Simulation summary

compound	case	method	remark	result
low-cristobalite SiO<sub>2</sub>(101) carrying 4.9 NH<sub>2</sub> per 100 Å²	reaction N-H* + SiCl4 → N-SiCl3* + HCl (first ligand exchange), periodic cell with a 1.63 nm² cross section	r²SCAN+rVV10	the surface is metastable, as it has a lower form	reaction-induced change in the cell's outward surface dipole, with any gaseous byproduct removed, relative to the surface before the step -0.49 e Å
NH<sub>2</sub>/H-terminated Si(100)-(2×1) (one of each per dimer, all NH<sub>2</sub> on one side of the row)	etch step (*Si)2(*SiH)Si(NH2) + H2O(g) + H2O(g) → (*Si)2(*SiH)Si(OH) + H2O(g) + NH3(g) (H2O replacing NH2, with a second H2O as the proton's relay), periodic slab with a lateral area of 1.18 nm²	r²SCAN+rVV10	-	Δμ per cell along the outward normal (final minus initial surface, any gaseous product removed) 0.03 e Å